Simulation summary

Task: estimate the DD-r²SCANH with spin-orbit coupling result for ReTeSeCl4 in I-4.
Answer: calculated electronic band gap 3.7 eV

Task: estimate the BEEF-vdW result for Sr<sub>3</sub>Sc<sub>4</sub>O<sub>9</sub> in R3 (compare: mixture).
Answer: BEEF-vdW formation energy -3.308 eV atom⁻¹, BEEF-vdW ensemble spread in E<sub>form</sub> 0.336 eV atom⁻¹, spread in the energy relative to the mixture of competing phases 12 meV atom⁻¹ and fraction of ensemble samples in which its formation from the competing phases is energetically favourable 4 %

Q: What does the study of a defect (r²SCAN+rVV10, against HSE06's band edges) give for the H<sub>i</sub> defect in Cs<sub>2</sub>CaSnI<sub>6</sub> in P2<sub>1</sub>/c?
A: The formation energy of the defect with the Fermi level at mid-gap, under growth conditions that favour it is 1.72 eV and the ΔE<sub>form</sub>(H_i, q = +1) at the VBM is 1.55 eV.

Q: What does DFT (r2SCAN) give for LuHf<sub>2</sub>ON<sub>3</sub> (023) in Cmcm?
A: The surface formation energy is 1.7 J/m^2.